Simulation summary

Compound; Symmetry; System; Functional; Remark; Tension-positive uniaxial stress [GPa]
K2NiF4-type La₂NiO₄; -; +4.5% uniaxial strain along [001]; PBEsol; "not the ground state; doubtful"; 5.446
In3 Ti4 V1; I4/mmm, No. 139; +3% uniaxial strain along [100], other dimensions held; PET-OMAD-S (machine-learned potential); -; 4.665
Co6SiSb; P4/mmm; -2.25% uniaxial strain along [001]; PBEsol; doubtful; -3.432
Ge1 In2 O6 Pt1; R3, No. 146; +3.6% uniaxial strain along [0001]; MACE-MPA-0 (machine-learned potential); -; 4.066
Pb3Sn3S4Se2; P3m1; -2% uniaxial strain along [11-20]; r2SCAN; -; -1.046
Zr3InN; Pm-3m; -2% uniaxial strain along [001]; AM05; -; -1.234
Pb1 Se1 Sn1 Te1; P4mm, No. 99; +3% uniaxial strain along [001]; PBEsol; -; 1.658
Cu1 Ga4 La2 Pd3; P-4m2, No. 115; -1.6% uniaxial strain along [100]; PBEsol; -; -1.354
Au4 Ca5 Mg1; P4/mmm, No. 123; -2.4% uniaxial strain along [001]; r2SCAN; -; -0.975
Fe1 Ir3; Pm-3m, No. 221; +1.6% uniaxial strain along [001], other dimensions held; PBEsol; -; 7.521
Al1 In7 Sb8; Pmm2, No. 25; -4.5% uniaxial strain along [001]; PBEsol; -; -3.592
Ba2LaNbO6; C2/m; +3% uniaxial strain along [010], other dimensions held; r2SCAN; -; 5.556